Computed values

intermetallic SrPtZnAl2 (space group I4mm) was studied in r²SCAN, where its shear modulus equals 34.5 GPa, its modulus of elasticity equals 89.7 GPa, its Poisson's ratio (μ) equals 0.30, its density equals 6.59 g/cm3, its bulk modulus of elasticity equals 75.0 GPa and its elastic anisotropy index Aᵁ equals 0.35.
intermetallic FeRhCu (space group P4/nmm) was studied in r²SCAN, where its shear modulus equals 74.5 GPa, its modulus of elasticity equals 198 GPa, its Poisson's ratio (μ) equals 0.33, its density equals 9.75 g/cm3, its bulk modulus of elasticity equals 192 GPa and its elastic anisotropy index Aᵁ equals 2.1.
Within r²SCAN, lanthanum palladium silicide (LaPd4Si12) (space group Im-3) is found to have a shear modulus of 7.6 GPa, a modulus of elasticity of 22.3 GPa, a Poisson's ratio (μ) of 0.47, a density of 5.10 g/cm3, a bulk modulus of elasticity of 125 GPa and an elastic anisotropy index Aᵁ of 5.9.
Within r2SCAN+rVV10, CsGdSiS4 (space group P2_12_12_1) is found to have a shear modulus of 14.8 GPa, a modulus of elasticity of 37.5 GPa, a Poisson's ratio (μ) of 0.27, a density of 3.97 g/cm3, a bulk modulus of elasticity of 27.1 GPa and an elastic anisotropy index Aᵁ of 0.96. Measurements on CsGdSiS4 (orthorhombic) find a density of 3.922 g/cm³ (X-ray density).